polar orthorhombic (Pca21) ZrO2 with Y on 12.5% of the cation sites and compensating vacancies on 3.12% of the O sites, with the dopants filling adjacent cation planes in turn, normal to the polar phase's a axis, stress-free, Zr28Y4O62 cell, uniform polarization reversal through the tetragonal structure | r2SCAN+rVV10 (remark: not checked against measurements; the polar phase is strongly distorted; includes an atom's hop to another site) | switching barrier: 12.4 meV per formula unit | energy of the reversed state relative to the start, with the dopants left in place: 0.0 meV per formula unit
monoclinic HfO2 (space group P21/c), B on Hf's site, net spin 1 μB at charge 0 and 0 μB at charge -1 | HSE (remark: it has rearranged away from the named sites; from an extrapolated curve; such values missed their lab check) | relaxation energy (charge 0, from the geometry of charge -1): 1.14 eV | Huang Rhys factor (charge 0, from the geometry of charge -1): 34
wurtzite Al₀.₆₇Sc₀.₃₃N(0001) capacitor with short-circuited Ir(110) electrodes, tFE = 8 cation layers, ordered alloy (minority-cation zigzag chains), Ir (fcc) strained to the FE, abrupt interfaces, single domain | LDA on r2SCAN+rVV10 geometries (remark: the same calculation in HSE06 missed its lab check) | electron barrier (interface that the polarization points away from): 1.45 eV | electron barrier (interface that the polarization points toward): 0.87 eV | hole barrier (interface that the polarization points away from): 1.15 eV | hole barrier (interface that the polarization points toward): 1.73 eV
amorphous InGaZnO₄ (a-InGaZnO₄), defect-free | LAK on r2SCAN geometries (remark: such values missed their lab check; a learned potential made the glass) | mean size of the quadrupole coupling C_Q of ¹⁷O (mean over 8 quenched samples): 3.39 MHz | mean size of the quadrupole coupling C_Q of ¹⁷O (lowest of 8 quenched samples): 3.08 MHz | mean size of the quadrupole coupling C_Q of ¹⁷O (highest of 8 quenched samples): 3.61 MHz | scatter (1σ) of the mean size of the quadrupole coupling C_Q of ¹⁷O (over 8 quenched samples): 0.16 MHz | mean size of the quadrupole coupling C_Q of ⁶⁷Zn (mean over 8 quenched samples): 22.6 MHz | mean size of the quadrupole coupling C_Q of ⁶⁷Zn (lowest of 8 quenched samples): 19.8 MHz
a-InGaZnO (In:Ga:Zn = 10:1:1), O atom (bonded to 3 In and 1 Zn; 3.39 Å from the defect) at an O vacancy holding one H (charge +1; as H on metal; the missing O was bonded to 3 In; nearest metals In at 1.9 Å, In at 2.2 Å, In at 2.8 Å, In at 3.3 Å and In at 3.6 Å) | r²SCAN (remark: such values missed their lab check; a learned potential made the glass) | quadrupole coupling C_Q of ¹⁷O: 3.62 MHz | field-gradient asymmetry η: 0.41
gaseous InClI, name: chloroiodoindium | ωB97X-D3(BJ) | In-Cl distance: 2.342 Å | In-I distance: 2.646 Å | Cl-In-I angle: 119 degrees
one added water molecule (whole or as two hydroxyls) in amorphous In-Zn oxide (In:Zn = 1:2), at a site beside a void where it rests at charge 0 as two hydroxyls, with O bonded to In at 2.12 Å, In at 2.20 Å, and O bonded to Zn at 1.99 Å, In at 2.25 Å, In at 2.33 Å | r²SCAN (remark: a learned potential made the glass; not checked against measurements, and a related check on crystals missed; one site in one model) | energy as two hydroxyls less that as the whole molecule: -0.21 eV
isolated TiO₂(110) slab of 12 cation layers cleaved from bulk anatase (I41/amd), clean slab | r2SCAN+rVV10 (remark: not checked against measurements) | surface energy (mean of both faces): 1.52 J/m² | magnitude of the difference between its faces' vacuum levels: 0.01 eV
C on Si's site with added H near the interface of SiO2 on the polar faces of 4H-SiC, 0.8 Å into the 4H-SiC from interface 1, the Si face, (0001), of 4H-SiC against SiO2 | HSE (remark: one site in one model; the passivant doesn't stay bonded at the defect; not checked against measurements) | passivation reaction energy (negative if exothermic) exchanging atoms with H2 molecules (Fermi level at mid-gap of 4H-SiC): -0.21 eV
amorphous In-Ga oxide (In:Ga = 1:1), O atom (bonded to 2 In and 1 Ga; 3.20 Å from the defect) (the higher in coupling of 2 such) at an O vacancy (charge 0; the missing O was bonded to 2 In and 1 Ga; nearest metals In at 1.6 Å, In at 1.8 Å, Ga at 2.2 Å, Ga at 3.6 Å and Ga at 3.7 Å) | LAK on r2SCAN geometries (remark: such values missed their lab check; a learned potential made the glass) | quadrupole coupling C_Q of ¹⁷O: 5.76 MHz
a-InGaZnO (In:Ga:Zn = 1:4:1), O atom (bonded to 2 Ga and 1 Zn; 2.86 Å from the defect) at an O vacancy (charge +2; the missing O was bonded to 1 In and 2 Ga; nearest metals Ga at 2.6 Å, In at 2.7 Å, Ga at 3.1 Å, Ga at 3.3 Å and Zn at 3.4 Å) | LAK on r2SCAN geometries (remark: such values missed their lab check; a learned potential made the glass; includes a lasting rearrangement of the glass) | quadrupole coupling C_Q of ¹⁷O: 6.42 MHz
C40 VSi₂ (space group P6₂22, no. 180) | r²SCAN (remark: not checked against measurements) | Fermi surface area summed over both spins: 17.4 Å⁻² | mean Fermi velocity: 2.87 ×10⁵ m/s | density of states at the Fermi level: 0.646 states/(eV atom)
gas-phase ion-pair formation e⁻ + MoOCl(OiPr) → MoCl(OiPr)⁺ + O⁻ + e⁻ | ωB97M-V//ωB97X-D3(BJ) (remark: not checked against measurements) | thermochemical threshold energy at 0 K: 12.41 eV
gas-phase ion-pair formation e⁻ + SbMe3 → SbMe2⁺ + CH3⁻ + e⁻ | r2SCAN-D4//ωB97X-D3(BJ) (remark: not checked against measurements) | thermochemical threshold energy at 0 K: 10.02 eV
isolated system of one neutral potassium atom and one neutral ruthenium atom, most stable electronic state found within the spin-unrestricted approach | scalar-relativistic r2SCAN | net number of unpaired spins (0.6 Å apart): 1 | net number of unpaired spins (0.7 Å apart): 1 | net number of unpaired spins (0.8 Å apart): 1 | net number of unpaired spins (0.9 Å apart): 1 | net number of unpaired spins (1 Å apart): 1 | net number of unpaired spins (1.1 Å apart): 1
CO₂(ads) → CO(ads) + O(ads) on Al-terminated RuAl(100) | harmonic transition-state theory on rev-vdW-DF2 (remark: this method missed its lab check on barriers) | log10 of the forward rate constant in s⁻¹ (200 °C): 3.5 | log10 of the forward rate constant in s⁻¹ (300 °C): 5.3 | log10 of the forward rate constant in s⁻¹ (400 °C): 6.5 | log10 of the backward rate constant in s⁻¹ (300 °C, per site at unit coverages): 7.1 | log10 of the reaction probability per collision from the gas (300 °C): 0.0